Simulation summary

orthorhombic YGa (Cmcm) / DFT-r2SCAN / bulk modulus: 72 GPa